DFT results

compound  space group  method  average volume per atom [A^3/atom]
Ba₃Mn₂MoO₉  P3̄m1, #164  r2SCAN+U  13.1
AuNb₈Se₂₀  C2/m, #12  r2SCAN+rVV10  22.7